With DFT-HSE06, we obtain for RhSrLiF$_{6}$ in P312, trigonal a calculated electronic band gap of 4.67 eV.